| formula | space group | system | theory | remark | result |
|---|---|---|---|---|---|
| fcc Cu | - | - | PBEsol+SOC | - | DOS near E<sub>F</sub> (about ±0.2 eV) 0.314 states/eV per atom; average Fermi velocity 10.70 10⁵ m/s |
| Pb<sub>2</sub>ZrNbO<sub>6</sub> | P4/mmm | under 4 GPa pressure | r²SCAN | - | DOS near E<sub>F</sub> (about ±0.2 eV) 0.433 states/eV per atom |
| α-W | - | - | WC+SOC | - | DOS near E<sub>F</sub> (about ±0.2 eV) 0.439 states/eV per atom; average Fermi velocity 7.940 10⁵ m/s |
| Ge<sub>5</sub>Si<sub>2</sub>C<sub>3</sub> | Cm | under 12 GPa pressure | LAK | - | DOS near E<sub>F</sub> (about ±0.2 eV) 0.206 states/eV per atom |
| Au<sub>2</sub>PdSn | Fm-3m | - | PBEsol | - | DOS near E<sub>F</sub> (about ±0.2 eV) 0.476 states/eV per atom; average Fermi velocity 7.303 10⁵ m/s |
| Fe<sub>2</sub>Co<sub>2</sub>BC | Pm | uniaxial strain ε = -3% along [100] | PBEsol | - | DOS near E<sub>F</sub> (about ±0.2 eV) 0.836 states/eV per atom; spin polarization P close to the Fermi level -54.53 %; highest spin moment of any atom 1.750 Bohr magnetons; E<sub>strain</sub> 4.197 meV atom⁻¹; uniaxial stress (tension positive) -4.803 GPa |
| NbCo | P-6m2 | - | PBEsol | - | DOS near E<sub>F</sub> (about ±0.2 eV) 1.278 states/eV per atom; average Fermi velocity 3.190 10⁵ m/s; spin polarization P close to the Fermi level -11.87 %; highest spin moment of any atom 0.682 Bohr magnetons |
| NbV<sub>2</sub>Si<sub>6</sub> | C222 | under 2 GPa pressure | PBE | - | DOS near E<sub>F</sub> (about ±0.2 eV) 0.479 states/eV per atom |
| PbZrS<sub>3</sub> | R3m | - | LDA | doubtful | DOS near E<sub>F</sub> (about ±0.2 eV) 0.149 states/eV per atom |
| TiN | I4/mmm | - | LDA (VWN) | - | DOS near E<sub>F</sub> (about ±0.2 eV) 0.648 states/eV per atom; average Fermi velocity 3.629 10⁵ m/s; highest spin moment of any atom 0.000 Bohr magnetons |
| Li2VTe2 | P-4m2 | on the lattice of Li2VSe2 | PBE | - | DOS near E<sub>F</sub> (about ±0.2 eV) 0.494 states/eV per atom; spin polarization P close to the Fermi level 95.09 %; highest spin moment of any atom 2.478 Bohr magnetons |
| Sb<sub>2</sub>S<sub>2</sub>Te | I4/mmm | under 8 GPa pressure | r²SCAN | doubtful | DOS near E<sub>F</sub> (about ±0.2 eV) 0.089 states/eV per atom |